DFT results

When the (Sr(Hf) + C(O)) complex in ordered Hf0.5Zr0.5O2 (space group Pc) (polar orthorhombic polymorph, (001) planes occupied alternately by hafnium and zirconium, net charge -1, electron spin 1/2, at the oxygen position averaging 2.11 Å from 2 Hf and 1 Zr, symmetry close to C1) is calculated with DD-PBE0 on HSE06 geometries, the total spin-up minus spin-down population of the C atoms is 0.70 electrons, the total spin-up minus spin-down population of the Hf atoms is 0.04 electrons, the total spin-up minus spin-down population of the O atoms is 0.24 electrons, the total spin-up minus spin-down population of the Sr atoms is 0.01 electrons and the total spin-up minus spin-down population of the Zr atoms is 0.02 electrons.
We ran DD-PBE0 on HSE06 geometries on C on O's site next to Sr on Zr's site in monoclinic ZrO2 (space group P21/c) (charge -1, spin 1/2, on the O site with 3 Zr at a mean 2.09 Å, about C1 symmetry) and found that its total spin-up minus spin-down population of the C atoms is 0.69 electrons, its total spin-up minus spin-down population of the O atoms is 0.22 electrons, its total spin-up minus spin-down population of the Sr atoms is 0.00 electrons and its total spin-up minus spin-down population of the Zr atoms is 0.09 electrons.
When Ga on Si's site next to Sc on Si's site in 4H-SiC (space group P63mc) (4H polytype, charge -1, spin 1/2, on the hexagonal site of Si and the quasi-cubic site of Si, about Cs symmetry) is calculated with r2SCAN on HSE06 geometries, the total spin-up minus spin-down population of the C atoms is 0.87 electrons, the total spin-up minus spin-down population of the Ga atoms is 0.00 electrons, the total spin-up minus spin-down population of the Sc atoms is 0.10 electrons and the total spin-up minus spin-down population of the Si atoms is 0.02 electrons.
When Na(C) in diamond (carbon) (defect charge 0, electron spin 3/2, local symmetry close to T_d) is calculated with r2SCAN on HSE06 geometries, the total spin-up minus spin-down population of the C atoms is 2.84 electrons and the total spin-up minus spin-down population of the Na atoms is 0.15 electrons.
When the (Hf(Si) + C(Si)) complex in beta-trisilicon tetranitride (space group P6_3/m) (spin-1/2 center with charge -1, near-Cs symmetry) is calculated with r2SCAN on HSE06 geometries, the total spin-up minus spin-down population of the C atoms is 0.63 electrons, the total spin-up minus spin-down population of the Hf atoms is 0.04 electrons, the total spin-up minus spin-down population of the N atoms is 0.21 electrons and the total spin-up minus spin-down population of the Si atoms is 0.12 electrons.
When the (La(Hf) + C(O)) complex in monoclinic hafnium(IV) oxide (space group P2_1/c) (charge state +2, total spin 1/2, O site with CN = 3 (avg. O–Hf 2.08 Å), point group ≈ C1) is calculated with DD-PBE0 on HSE06 geometries, the total spin-up minus spin-down population of the C atoms is 0.62 electrons, the total spin-up minus spin-down population of the Hf atoms is 0.08 electrons, the total spin-up minus spin-down population of the La atoms is 0.01 electrons and the total spin-up minus spin-down population of the O atoms is 0.28 electrons.